Calculated properties

Q: What does DFT-PBEsol give for BaNiC2 (space group P4/nmm)?
A: The volume is 20.3 Å³/atom.